With HSE, we obtain for TiCrIr6 in P-6m2, hexagonal a volume of 13.7 Å³ per atom.

Calculations on cubic Laves phase UAl2 (+1% uniaxial strain along [001]) with HISS yield a density of states within about 0.2 eV of the Fermi level of 0.275 states/eV per atom, a spin polarisation near the Fermi level of -34.25 % and a largest spin moment on one atom of 2.514 μB.

Calculations on Si5Ge3Sn2 in Cm, monoclinic with mBJ yield an electron effective mass of 0.26 electron masses.

With PBEsol+DMFT, we obtain for HfTi2Se6 in C2/m, monoclinic (-0.8% biaxial strain in the (001) plane) a largest lasting moment of a d shell in the paramagnet of 0.000 μB, a largest instantaneous moment of a d shell of 1.474 μB and a mass enhancement of the quasiparticles of 1.113.

With GGA-PBEsol, we obtain for MgZrPdHg in F-43m, cubic a volume of 18.5 Å³ per atom.

Calculations on ScInSe2 in P-3m1, trigonal with r²SCAN yield an elastic constant C44 of 15.26 GPa, a Poisson's ratio (Hill average) of 0.291, a longitudinal speed of sound in a polycrystal of 3.777 km/s, a transverse speed of sound in a polycrystal of 2.049 km/s and an elastic Debye temperature of 229.9 K.

With GGA-PBEsol, we obtain for Li2GeF6 in P321, trigonal an electron effective mass of 0.83 electron masses.

Calculations on TiPd in P4/nmm, tetragonal (on the lattice of TiAu) with r²SCAN yield a density of states within about 0.2 eV of the Fermi level of 1.066 states/eV per atom and a mean Fermi velocity of 2.630 10⁵ m/s.

With OFR2, we obtain for Ni3Ag in Pm-3m a magnetic moment of 0.39 μB per atom.

With PET-OMat-S (machine-learned potential), we obtain for PtPd2In in P4/mmm, tetragonal a shear modulus (Hill average) of 43.37 GPa, a Young's modulus (Hill average) of 119.1 GPa, an elastic constant C11 of 185.4 GPa, an elastic constant C12 of 144.4 GPa, an elastic constant C13 of 138.9 GPa and an elastic constant C33 of 187.2 GPa.

With SevenNet-0 (machine-learned potential), we obtain for MoSeTe in C2/m, monoclinic (remark: doubtful: it includes the strain energy of another functional's geometry) an energy relative to the P1 structure of -50.51 meV/atom.

With GGA-PBEsol, we obtain for PdAgCu3 in C2/c, monoclinic a density of states within about 0.2 eV of the Fermi level of 0.308 states/eV per atom.

Calculations on Zr4HfSiN2 in P-6m2, hexagonal with HSE12s yield a density of states within about 0.2 eV of the Fermi level of 0.517 states/eV per atom.

With RPA@r2SCAN, we obtain for anatase-type SnO2 a formation energy of -1.84 eV per atom. Experiment gives SnO2 (tetragonal, P42/mnm) a formation enthalpy of -580.7 kJ/mol (298 K).

With GLLB-SC, we obtain for C12H12N2Se2 in P-1, triclinic a calculated band gap of 3.45 eV.

With r²SCAN, we obtain for Li4RhO4 in I4/m, tetragonal a formation energy of -1.64 eV per atom.